Simulation summary

We ran EAM (force field) on a (11-20)-oriented L11 NiCu surface (film 7.4 angstroms in thickness) and found that its surface formation energy is 2.8 J/m2. We ran DFT (LDA) on a (110)-oriented cubic PtNiSi surface [F-43m] (film 3.9 angstroms in thickness) (remark: doubtful: it includes the strain energy of another functional's geometry) and found that its surface formation energy is 2.1 J/m2. We ran MACE-MPA-0+D3(BJ) (machine-learned potential) on a (100)-oriented orthorhombic NaGeNO surface [Pca2_1] (film 5.6 angstroms in thickness) and found that its surface formation energy is 1.2 J/m2. We ran DFT-r2SCAN on a (001)-oriented orthorhombic Ta3Ge4Si2 surface [C222] (film 6.7 angstroms in thickness) (remark: doubtful: it includes the strain energy of another functional's geometry) and found that its surface formation energy is 1.9 J/m2. We ran WC on a (110)-oriented cubic ZrPtGe surface [F-43m] (film 10.8 angstroms in thickness) (remark: doubtful: it includes the strain energy of another functional's geometry) and found that its surface formation energy is 2.2 J/m2. We ran MACE-MPA-0 (machine-learned potential) on a (001)-oriented orthorhombic KNaTe surface [Pnma] (film 18.5 angstroms in thickness) and found that its surface formation energy is 0.3 J/m2. When a (100)-oriented monoclinic Co2GeSi surface [C2/m] (film 5.8 angstroms in thickness) is calculated with DFT-PBE, the surface formation energy is 1.7 J/m2. We ran DFT-PBE on the (11-20) surface of AgZn3 [P-6m2] (5.7 Å film) and found that its surface formation energy is 0.8 J/m2. When a (001)-oriented alpha-Sr2CrO4 surface [I4/mmm] (film 6.3 angstroms in thickness) is calculated with SevenNet-l3i5 (machine-learned potential), the surface formation energy is 0.5 J/m2. When the (11-20) surface of CdZnSSe [P3m1] (6.1 Å film) is calculated with PET-OMAD-S (machine-learned potential), the surface formation energy is 0.3 J/m2. When a (100)-oriented FeB-type TiSi surface (film 9.7 angstroms in thickness) is calculated with DFT-r2SCAN, the surface formation energy is 2.5 J/m2. When a (11-20)-oriented rhombohedral InGa4P3As2 surface [R3m] (film 6.0 angstroms in thickness) is calculated with MACE-MPA-0 (machine-learned potential), the surface formation energy is 0.6 J/m2. When the (110) surface of anatase TiO2 [I41/amd] (5.3 Å film) is calculated with LDA+U (remark: doubtful: it includes the strain energy of another functional's geometry), the surface formation energy is 1.6 J/m2. In experiments on TiO2 (anatase, I41/amd), the mean surface energy is 0.7 J/m². We ran DFT (LDA) on a (010)-oriented orthorhombic In3PAs2 surface [Imm2] (film 12.7 angstroms in thickness) and found that its surface formation energy is 0.7 J/m2. When a (010)-oriented monoclinic CdHg2Zn3Se6 surface [Cm] (film 12.7 angstroms in thickness) is calculated with DFT-PBE, the surface formation energy is 0.2 J/m2. We ran DFT-PBEsol on a (010)-oriented monoclinic ZnSiS3 surface [Cc] (film 5.6 angstroms in thickness) and found that its surface formation energy is 0.5 J/m2.